Calculated properties

Formula; Space group; Theory; Remark; Enthalpy of mixing ΔH_mix with respect to pure Im-3m tungsten and Im-3m manganese [meV atom⁻¹]
MnW; Pm-3m; DFT (PBEsol); doubtful; 64.42
Mn3W; Fm-3m; DFT (PBEsol); doubtful; -9.119